{"formula": "Ca5(BO3)3F", "sg": "Cm", "xc": "DFT (r2SCAN)", "hole effective mass at 26° from the a* axis [m_e]": 2.0, "hole effective mass along the b axis [m_e]": 4.3, "mh at 26° to [001] [m_e]": 25}
{"formula": "Cu4Te5O12Cl4", "sg": "P4/n", "xc": "DFT (r2SCAN)", "in-plane (ab) hole effective mass [m_e]": 28, "mh* along c [m_e]": 5.2}
{"formula": "Cs3MnBr7", "sg": "P4/mbm", "xc": "r2SCAN+U+rVV10", "in-plane (ab) hole effective mass [m_e]": 4.3, "mh* along c [m_e]": 3.5}
{"formula": "Ni2Mn3V(PO4)6", "sg": "P1", "xc": "r2SCAN+U", "hole mass 2° off the (010) normal [m_e]": 5.0, "mh at 16° to [001] [m_e]": 11, "hole effective mass at 16 degrees from the crystallographic a direction [m_e]": 16}
{"formula": "K3VTe2Se2", "sg": "Fmm2", "xc": "r2SCAN+rVV10", "hole effective mass along the b axis [m_e]": 0.45, "mh* along c [m_e]": 0.83, "hole effective mass along [100] [m_e]": 2.2}
{"formula": "C12H16N2O4S", "sg": "C2", "xc": "r2SCAN+rVV10", "hole mass mh at 10 degrees from [10−1] [m_e]": 14, "mh at 24° to the (001) plane normal [m_e]": 24, "hole effective mass along the b axis [m_e]": 37}
{"formula": "AsI3F6", "sg": "P-1", "xc": "r2SCAN+rVV10", "hole mass mh at 10 degrees from [111] [m_e]": 1.4, "hole effective mass at 30° from the a* axis [m_e]": 2.4, "hole mass mh at 18 degrees from [01−1] [m_e]": 40}
{"formula": "YCuSnTe2Se", "sg": "Cmcm", "xc": "r2SCAN+rVV10", "hole effective mass along the b axis [m_e]": 0.60, "hole effective mass along [100] [m_e]": 0.80, "mh* along c [m_e]": 0.87}
{"formula": "Bi2FeF8", "sg": "C2/m", "xc": "r2SCAN+U+rVV10", "mh* along c [m_e]": 18, "hole effective mass along the b axis [m_e]": 24}
{"formula": "CrHCl4", "sg": "C2/c", "xc": "r2SCAN+U+rVV10", "mh* along c [m_e]": 2.9, "hole effective mass along a* [m_e]": 34}
{"formula": "C12H10Co2O11S2", "sg": "C2/c", "xc": "r2SCAN+rVV10", "mh* along c [m_e]": 29}
{"formula": "KGaP2S7", "sg": "C2", "xc": "DFT (r2SCAN)", "hole effective mass along the b axis [m_e]": 1.3, "hole effective mass at 19° from the a* axis [m_e]": 1.8, "mh at 19° to [001] [m_e]": 11}
{"formula": "NaScCl4", "sg": "Pbcn", "xc": "r2SCAN+rVV10", "hole effective mass along the b axis [m_e]": 6.2, "hole effective mass along [100] [m_e]": 6.5, "mh* along c [m_e]": 6.7}
{"formula": "LiCe2Br6", "sg": "C2/m", "xc": "r2SCAN+rVV10", "hole effective mass along the b axis [m_e]": 6.3, "hole effective mass at 5° from the a* axis [m_e]": 44}
{"formula": "Ga3O3N", "sg": "Pm", "xc": "DFT (r2SCAN)", "hole effective mass along the b axis [m_e]": 2.2, "mh at 6° to [001] [m_e]": 18}
{"formula": "C10H6N2S2", "sg": "C2/c", "xc": "r2SCAN+rVV10", "mh at 2° to [001] [m_e]": 1.6, "hole effective mass along the b axis [m_e]": 2.5}